Calculated properties

Within vdW-DF-C09, WFePt₂ (100) (space group No. 139) (7.5-Å-thick slab) is found to have a magnetic moment per atom of 0.5 Bohr magnetons per atom.

ordered BaVNiAs₀.₅P₁.₅ (space group No. 5) was studied in DFT-PBEsol, where its magnetic moment per atom equals 0.2 Bohr magnetons per atom.

La substituting for Ba (site 2 of 2) in BaGaGe (space group P63/mmc) (1 in 12) was studied in hybrid DFT (HSE06), where its density of states within about 0.4 eV of the Fermi energy equals 0.342 states/eV per atom.

Within PET-MAD-S 1.6 (machine-learned potential), Ta₄CdC₂As (space group No. 38) is found to have an average volume per atom of 15 Å3/atom.

InGa₆P₂As₅ (space group No. 44) was studied in vdW-DF2, where its computed largest eigenvalue gap in the neighborhood of the Fermi level equals 0.224 eV and its computed HOMO-LUMO energy gap ΔEHL equals 0.224 eV.

Ca₂MgSe₃ (100) (space group No. 71) (4.0-Å-thick slab) was studied in vdW-DF3-opt1, where its EA equals 2.9 eV.

Within DFT-PBEsol, Au₆GeBi₂ (101̄0) (space group No. 164) (10.1-Å-thick slab) is found to have a mean nearest-neighbour distance of 2.686 angstrom, a slab thickness d between the centres of the outermost atoms of 8.181 angstrom and a min. internuclear distance of 2.512 angstrom.

Within M08-SO, a Ru atom occupying a Fe lattice site (site 3 of 3) in W₂Fe₃Al₂ (space group No. 160) (site fraction 1/12) is found to have a computed largest eigenvalue gap in the neighborhood of the Fermi level of 2.530 eV and a computed HOMO-LUMO energy gap ΔEHL of 2.530 eV.

Within DFT-PBEsol, the (110) surface of MgHfNiCu (space group F-43m) (4.4 Å film) is found to have a density of states within about 0.2 eV of the Fermi energy of 0.858 states/eV per atom.

The (100) surface of LaCu2P2 (space group I4/mmm) (7.7 Å film) was studied in DFT (r2SCAN), where its workfunction equals 4.1 eV.

Within DFT-PBEsol, neutral antisite Tl on the Fr sublattice in Fr₂NaTlCl₆ (space group No. 225) (40-site supercell, all Δμ = 0 relative to the elemental phases) is found to have a ΔEf of 2.5 eV.

Within DFT (r2SCAN), Sn₇Ge₄Si (space group No. 156) is found to have a density of states within about 0.4 eV of the Fermi energy of 0.093 states/eV per atom.

LiSb3O4Cl2 (space group Amm2) was studied in r2SCAN+rVV10, where its harmonic mean of the directional hole effective masses equals 0.837 m₀.

Within GW (G0W0 from r2SCAN), an Y atom occupying a La lattice site in LaInO₃ (space group No. 194) (site fraction 1/6) is found to have a computed largest eigenvalue gap in the neighborhood of the Fermi level of 3.508 eV and a computed HOMO-LUMO energy gap ΔEHL of 3.508 eV.

LiLuS2 (space group R-3m) was studied in PET-MAD-S 1.6 (machine-learned potential), where its shear modulus (VRH average) equals 35.94 GPa, its VRH-averaged elastic modulus E equals 88.27 GPa, its Poisson's ratio νH in the Hill approximation equals 0.228, its polycrystalline longitudinal sound velocity equals 4.394 km/s, its vt (polycrystal) equals 2.608 km/s and its Debye temperature from elastic constants equals 320.4 K.

The neutral C self-interstitial in Hf₄Nb₂Al₃C₃ (space group No. 15) (supercell of 24 atoms) was studied in OFR2, where its density of states within about 0.4 eV of the Fermi energy equals 0.368 states/eV per atom.